| Formula | Space group | Theory | mh* along the heaviest direction [mₑ] | Vertical energy spacing from the valence band edge to the next band below [eV] | Closest approach in energy of the next band to the lowest conduction band in the vicinity of the CBM [eV] | Minimum splitting between the top two valence bands near the VBM [eV] |
|---|---|---|---|---|---|---|
| InAl2P3 | No. 44 | r2SCAN+rVV10 | 5.23 | 0.11 | 0.55 | 0.02 |